compound  system  theory  remark  transition-state energy above the adsorbed reactants [eV]  E_TS relative to the separated reactants [eV]  reverse activation energy relative to the adsorbed products [eV]
α-cristobalite SiO2(101) slab with 4.9 single Si–OH groups per square nanometer of surface  reaction Y-O-H* + GaMe3 → Y-O-GaMe2* + CH4 (next cycle's ligand exchange; following O-H* + YCp3 → O-Y(C5H5)2* + CpH and then O-Y(C5H5)2* + H2O → O-Y(C5H5)(OH)* + CpH and then O-Y(C5H5)(OH)* + H2O → O-Y(OH)2* + CpH; the grafted Y is bonded to three O and one OH of the surface), simulation cell of area 1.63 nm²  RPBE//r²SCAN+rVV10  r2SCAN+rVV10 missed its lab check on barriers; a surface group had already gained or lost an atom, unlike in the equation; the starting fragment isn't quite the equation's  1.17  0.78  1.76